r2SCAN gives Li8PNH2 in I-4, tetragonal (remark: doubtful: it includes the strain energy of another functional's geometry) a ΔE_mix vs. I41/a Li4NH and I41/a Li4PH of 30.73 meV atom⁻¹.